According to G0W0 with the Bethe-Salpeter equation (from r²SCAN), rock-salt SrO has a lowest direct exciton energy (G0W0+BSE) of 5.27 eV and a calculated exciton binding energy included in the optical gap of 0.48 eV. At the r2SCAN meta-GGA level, Ni7CoNSe15 (Cm, #8) shows a B0 of 76 GPa. According to r2SCAN meta-GGA, Dy3ScS6 (Ia-3, #206) (remark: 4f moments left out) has a magnetic moment per atom of 0.00 μ_B/atom. According to r²SCAN+rVV10, AgRhS2 (R-3m, #166) has an enthalpy of formation of -0.45 eV per atom. According to r2SCAN meta-GGA, Li2SrCu2N2 (P4/mbm, #127) has a shear modulus G of 46 GPa and a modulus of elasticity in tension of 117 GPa. At the r2SCAN meta-GGA level, the (001) surface of TaNiPd (P4/nmm) (no spin) shows a surface energy γ of 2.05 J/m^2. According to r2SCAN meta-GGA, the (101) surface of orthorhombic LaGaO3 (Pnma) (remark: perhaps lowered by a distortion) has a surface energy γ of 1.41 J/m^2. According to r2SCAN meta-GGA, the (112) surface of HfTiWGa4 (I-4m2) has a surface energy γ of 1.85 J/m^2. According to HSE06 hybrid DFT, BiIn2O2F5 (Pnma, #62) has a calculated smallest valence-to-conduction band separation at the same k-point of 3.51 eV and a calculated band gap with SOC of 3.31 eV. According to r²SCAN+U, Cs2CuV2O8 (P21, #4) has an enthalpy of formation of -1.88 eV per atom. At the r²SCAN+U level, Fe12VO4(PO4)7 (P1, #1) shows a magnetic moment per atom of 0.00 μ_B/atom. At the r2SCAN meta-GGA level, LiFeIr3Al (P3m1) shows a B0 of 222 GPa.